First-principles data

With PBE, we obtain for TiGe in F-43m (remark: doubtful: the cell is unstable against strain in DFT) a c11 of 52.62 GPa, a c12 of 64.48 GPa and a c44 of -10.35 GPa.
With SevenNet-l3i5 (machine-learned potential), we obtain for Mn3ISn2N in R3m (remark: doubtful: it relaxed to a cell whose proportions differ from the given one's by over 8%) a c11 of 82.35 GPa, a c12 of 8.49 GPa, a c13 of 5.24 GPa, a c33 of 30.41 GPa and a c44 of -0.54 GPa.